We ran HSE06 on r²SCAN geometries on an O atom (bonded to 1 In, 1 Ga and 1 Zn; 3.55 Å from the defect) at an O vacancy (charge 0; the missing O was bonded to 1 In, 1 Ga and 2 Zn; nearest metals In at 1.5 Å, Ga at 1.8 Å, Zn at 2.2 Å, Zn at 2.7 Å and Ga at 3.5 Å) in amorphous InGaZnO4 (cooled at 3 K/ps) (remark: such values missed their lab check; a learned potential made the glass; includes a lasting rearrangement of the glass) and found that its ¹⁷O quadrupolar coupling constant C_Q is 4.45 MHz.